{"compound": "ordered W0.25Mo0.75Se2", "space_group": "P-6m2, no. 187", "system": "[1-100] axis strained uniaxially by -1%", "method": "rev-vdW-DF2", "energy relative to the unstrained cell [meV/atom]": 1.106, "uniaxial stress, positive in tension [GPa]": -1.700}
{"compound": "Mo2Re2ZnAl", "space_group": "Cm, no. 8", "method": "DFT-PBEsol", "energy of formation [eV per atom]": -0.04}
{"compound": "InAg3O2", "space_group": "Pmma, no. 51", "method": "revPBE", "density of states within about 0.4 eV of the Fermi level [states/eV per atom]": 0.177}
{"compound": "TlSr2AsCl2", "space_group": "P-6m2, no. 187", "method": "DFT-PBE", "energy of formation [eV per atom]": -1.40}
{"compound": "BAl2P2As", "space_group": "Imm2, no. 44", "method": "DFT-PBEsol", "density [g/cm³]": 3.104, "mean distance to the nearest neighbour [Å]": 2.130, "lattice constant a [Å]": 3.668, "lattice constant b [Å]": 11.06, "lattice constant c [Å]": 5.316, "mean distance from the B site to its 4 nearest neighbours [Å]": 2.071}
{"compound": "ordered LaCl1.5Br1.5", "space_group": "Pm, no. 6", "system": "under +1.8% shear between [010] and [001]", "method": "DFT-PBEsol", "remark": "doubtful", "hole mass (harmonic mean over directions) [m_e]": 0.874}
{"compound": "ZrWTi2C4", "space_group": "R-3m", "method": "DFT-r2SCAN", "density of states within about 0.2 eV of the Fermi level [states/eV per atom]": 0.244}
{"compound": "CrCoAs", "space_group": "P4/nmm, no. 129", "system": "+4.5% equibiaxial strain in (001)", "method": "DFT (LDA)", "lattice constant a [Å]": 3.671, "lattice constant c [Å]": 5.673, "density [g/cm³]": 8.072, "mean distance to the nearest neighbour [Å]": 2.349, "shortest distance from As to its first shell of neighbours [Å]": 2.348, "longest distance from As to its first shell of neighbours [Å]": 2.626}
{"compound": "CaSrSn2O6", "space_group": "Pmm2", "method": "MACE-MPA-0 (machine-learned potential)", "energy of formation [eV per atom]": -2.30}
{"compound": "Hf4Mo2BN", "space_group": "P-3m1, no. 164", "method": "DFT-PBE", "density [g/cm³]": 12.04, "mean distance to the nearest neighbour [Å]": 2.460, "lattice constant a [Å]": 3.194, "lattice constant c [Å]": 14.53, "mean distance from the Hf site to its 3 nearest neighbours [Å]": 2.318}
{"compound": "WTiMo2Te8", "space_group": "Pmm2", "method": "DFT-PBE", "density of states within about 0.4 eV of the Fermi level [states/eV per atom]": 0.438}
{"compound": "zirconium silicon telluride (ZrSiTe)", "space_group": "P4/nmm, no. 129", "method": "r2SCAN+rVV10", "remark": "doubtful: it relaxed to a cell whose proportions differ from the given one's by over 8%", "lowest optical phonon at the zone centre (negative if imaginary) [cm⁻¹]": 72.12}